Calculated properties

With HISS, we obtain for the point defect Zn_Si in zinc-blende Si₀.₅Ge₀.₅ (chemically ordered alloy, total spin moment of 1 μ_B in the -1 charge state and 0 μ_B in the -2 charge state) a generalized coordinate change ΔQ, charge states -1/-2 of 1.82 amu^½ Å and a ΔR_max between charge states -1 and -2 of 0.10 Å.
With r2SCAN on HSE06 geometries, we obtain for the point defect Ag_Hf in ordered Hf₀.₅Zr₀.₅O₂ (Pc, #7) (polar orthorhombic phase, Hf and Zr in alternate (001) planes, charge 0, spin 1/2, about C1 symmetry, nucleus: Ag with 5 O at 1.99 to 2.53 Å, part of the defect, 2.53 Å from the atom with the most spin) (remark: transition-metal guests' couplings missed their lab check; the orbital term is left out, and may be large) an isotropic component of the silver-107 hyperfine tensor of 11.9 MHz and a (A∥ − A_iso)/2 for ¹⁰⁷Ag of -4.53 MHz.
With rev-vdW-DF2//r2SCAN+rVV10, we obtain for the reaction O-H* + WF6 → O-WF5* + HF (first ligand exchange) on hydroxylated rutile SnO₂(110) with 4.7 terminal OH and 4.7 μ-OH per nm² (periodic surface cell, 1.29 nm²) (remark: not checked against measurements; other bonds change too; sensitive to the slab's thickness) an adsorption energy before reaction, E(adsorbed) − E(separated) of -0.39 eV.
Calculations on an O atom (bonded to 1 Si at 1.68 Å and 2 Hf at 2.15 to 2.31 Å; bonded to the added Si; 2.1 Å into the monoclinic HfO2(010) from the electrode's outer plane) at Si on Ti's site (0.5 Å outside the electrode's outer plane) in a stack of m-HfO₂(010) with TiN(001) top and bottom electrodes with r2SCAN ΔSCF (remark: atoms' shifts narrowly missed their lab check; one small model of the interface; the stack has a lower, rebuilt form; the shift's zero is unsure by a few tenths of an eV) yield an O 1s CLS vs. the average BE 3–5.5 Å from the metal in defect-free m-HfO₂(010) of 0.07 eV.